DFT results

r²SCAN run on CuBSSe in I2_12_12_1, #24, Ga_B, 1-in-10 replacement finished: substitution energy = -0.87 eV
r²SCAN+SOC run on TaNbIn in I4mm, #107, Pb_In, 1-in-9 replacement (remark: doubtful: it includes the strain energy of another functional's geometry) finished: substitution energy = 0.39 eV
PBEsol run on Na2MnTiS4 in P2/m, #10, Cu_Mn, 1-in-4 replacement finished: substitution energy = 1.08 eV
SevenNet-0 (machine-learned potential) run on Fe2Si in P-3m1, #164, Sn_Si, 1-in-12 replacement finished: substitution energy = 2.14 eV
AM05 run on LaMnAl3 in R-3m, #166, Co_Mn, 1-in-7 replacement (remark: doubtful: it includes the strain energy of another functional's geometry) finished: substitution energy = -0.72 eV
MACE-MPA-0 (machine-learned potential) run on Ga7P3As3Sb in R3m, #160, Sn_Ga (site 5 of 7), 1-in-21 replacement finished: substitution energy = 0.93 eV
PBEsol run on CdZn7S6Se2 in P1, #1, Te_Se (next to 4 Zn), 1-in-4 replacement finished: substitution energy = 0.87 eV
PET-MAD-S 1.6+D3(BJ) (machine-learned potential) run on SnPt2SSe5 in P3m1, #156, Te_S, 1-in-4 replacement finished: substitution energy = 0.00 eV
PBEsol run on RbGaBiH in P3m1, #156, Sn_Bi, 1-in-9 replacement (remark: doubtful) finished: substitution energy = 0.68 eV
r²SCAN run on Ti2Ag in I4/mmm, Ga substituting for Ti, 1 in 18 finished: substitution energy = -0.53 eV
SevenNet-l3i5 (machine-learned potential) run on MnCo2Sn in Fm-3m, In substituting for Mn, 1 in 8 finished: substitution energy = 1.51 eV
mBEEF run on HfPd5Al in P4/mmm, #123, Au_Pd (12-fold site), 1-in-20 replacement (remark: doubtful: it includes the strain energy of another functional's geometry) finished: substitution energy = 0.21 eV
rVV10 run on Ta2WVS8 in P3m1, #156, Sb_S (site 6 of 8), 1-in-24 replacement finished: substitution energy = 2.66 eV
PBEsol run on Mn3GaC in R-3m, #166, Hg_Ga, 1-in-7 replacement finished: substitution energy = 1.41 eV
SevenNet-l3i5 (machine-learned potential) run on Pt5Cu4 in P1, #1, Zn_Cu (site 1 of 4), 1-in-16 replacement finished: substitution energy = -0.71 eV
PET-OMat-S (machine-learned potential) run on LaYRu2Si2 in P4mm, #99, Zr_Y, 1-in-4 replacement finished: substitution energy = 0.49 eV
r²SCAN run on ZrPtGe in P6_3mc, #186, Al_Ge, 1-in-12 replacement finished: substitution energy = -0.45 eV
PBEsol run on Y4AsSe3 in Cmmm, S substituting for Se (site 1 of 2), 1 in 12 finished: substitution energy = -0.39 eV
r²SCAN+rVV10 run on shortite Na2Ca2C3O9, Ge_C (site 1 of 2), 1-in-6 replacement finished: substitution energy = 1.66 eV
r²SCAN+SOC run on Ga3Al5N7As in Cm, Zn substituting for Ga (site 1 of 3), 1 in 6 (remark: doubtful: it includes the strain energy of another functional's geometry) finished: substitution energy = -0.03 eV
optB88-vdW run on Ta4SiSe8 in F-43m, #216, Sb_Si, 1-in-4 replacement (remark: doubtful: it includes the strain energy of another functional's geometry) finished: substitution energy = 0.05 eV
PBEsol run on Ga2Al2BAs5 in R3m, #160, Sn_Al (site 2 of 2), 1-in-8 replacement (remark: doubtful) finished: substitution energy = 1.58 eV
BEEF-vdW run on Mg2VI6 in P-1, #2, S_I (next to 3 Mg), 1-in-24 replacement finished: substitution energy = 0.66 eV
HSE06 run on Ti3Nb2Ge3 in P63/mcm, Hf substituting for Ti, 1 in 12 (remark: doubtful: it includes the strain energy of another functional's geometry) finished: substitution energy = -0.22 eV